At the DFT-LDA level, Cs4TiGeCl12 in R-3m, rhombohedral (remark: doubtful) shows an electron effective mass of 1.78 m0.
At the GGA-PBE level, Co3NiSi8 in Cmmm, orthorhombic (at 16 GPa) shows a mean atomic volume of 11.9 Å³/atom.
At the SevenNet-l3i5 (machine-learned potential) level, Co2Pd2GeSi3 in Pm, monoclinic shows a G_VRH of 39.80 GPa and an aggregate Young's modulus Y (VRH) of 110.2 GPa.
According to GGA-PBEsol, NbMoN2 in P-3m1 has an E_form of -0.93 eV per atom.
At the GGA-PBE level, NbMoGe2Si2 in F222, orthorhombic (-2.25% uniaxial strain along [100], other dimensions held) shows a calculated band gap Eg of 0.00 eV.
At the rigid-ion Morse (force field) level, MgZn2O3 in P3m1, trigonal (-3% biaxial strain in the (0001) plane, other dimensions held) shows an E_strain of 23.59 meV/atom and a mean biaxial stress (tension positive) of -11.48 GPa.
According to GGA-PBE, RhCo3Ni4Al8 in P4/mmm, tetragonal (+2.4% uniaxial strain along [001]) has a DOS within ~0.4 eV of EF of 0.489 states/eV per atom.
According to WC, Sr2HfSnO6 in I4/m, tetragonal (remark: without LO-TO splitting) has a maximum zone-center phonon frequency (no LO-TO splitting) of 793 1/cm.
According to rSCAN, CsAgCl2 in P-3m1 (remark: doubtful) has a directionally averaged hole effective mass (harmonic mean) of 1.700 m0.
According to SCAN, RbSn2PCl6 in P4/mmm, tetragonal (-1.2% biaxial strain in the (100) plane) has a DOS within ~0.2 eV of EF of 1.397 states/eV per atom.
According to GGA-PBEsol, Y2ScGaN4 in R3m, rhombohedral has a mean atomic volume of 12.3 Å³/atom.
According to GFN1-xTB (tight binding), Co4GeSi3 in R3, rhombohedral (+3.6% shear strain between [0001] and [11-20]) has an E_strain of 3.842 meV/atom and a τ of 2.890 GPa.
At the HSE06@PBE level, Hf3ZrSe8 in P2/m, monoclinic (+0.75% biaxial strain in the (100) plane) shows a calculated band gap Eg of 0.96 eV.
Experiment gives FeSi (P213) a band gap of 0.06 eV (cubic, approximate, below 100 K; gap closes at higher temperature). According to r²SCAN, epsilon-iron monosilicide in P2_13, cubic has a calculated band gap Eg of 0.32 eV.
At the vdW-DF-cx level, CdZnSnO4 in Pmma, orthorhombic (+1.6% biaxial strain in the (001) plane, other dimensions held) shows an E_strain of 6.473 meV/atom and a mean biaxial stress (tension positive) of 4.690 GPa.
At the PBE+D2 level, Sc3GaN4 in P63mc (remark: doubtful: it includes the strain energy of another functional's geometry) shows an E_form of -1.44 eV per atom.